Simulation summary

B2GP-PLYP-D3(BJ)//ωB97X-D3(BJ) run on gaseous MoCl4(NEtMe), name: tetrachloro(ethylmethylamido)molybdenum (remark: not checked against measurements; the ion is at best metastable) finished: adiabatic ionization energy = 7.89 eV
r²SCAN+rVV10 run on ReF6 adsorbed on hydroxylated α-Al2O3(0001) with 15.3 × 10¹⁴ bridging OH per cm², molecular adsorbate, areal density 0.73 nm⁻² (remark: a bond of the surface opens) finished: deformation energy of the surface = 3.93 eV, deformation energy of the adsorbate = 3.41 eV, interaction energy of the deformed adsorbate and surface = -8.58 eV, nonlocal dispersion term of the adsorption energy = -0.43 eV
HSE06 on r²SCAN geometries run on InGaZnO4 (amorphous), Zn atom (bonded to 4 O; to 5 O without the defect; 2.27 Å from the defect) at an O vacancy (charge 0; the missing O was bonded to 1 In and 2 Zn; nearest metals Zn at 1.9 Å, In at 1.9 Å, Zn at 2.3 Å, Ga at 2.8 Å and Ga at 3.0 Å) (remark: such values missed their lab check; a learned potential made the glass) finished: quadrupole coupling C_Q of ⁶⁷Zn = -15.5 MHz
HSE06 on r²SCAN geometries run on non-crystalline Ga-Zn oxide of metal composition Ga:Zn = 1:2, O atom (neighbours Zn at 1.83 Å (which has 3 O), Zn at 1.87 Å (4 O), Zn at 1.90 Å (3 O); 3.05 Å from the defect) at an O vacancy (charge +1; the missing O was bonded to 1 Ga and 3 Zn; nearest metals Zn at 1.6 Å, Zn at 1.9 Å, Zn at 2.2 Å, Ga at 3.2 Å and Zn at 3.2 Å) (remark: not checked against measurements; a learned potential made the glass; this form is never the stable one in HSE06) finished: isotropic ¹⁷O hyperfine coupling = -69.4 MHz, principal ¹⁷O hyperfine value (smallest in size) = -58.5 MHz, principal ¹⁷O hyperfine value (middle in size) = -59.1 MHz, principal ¹⁷O hyperfine value (largest in size) = -90.6 MHz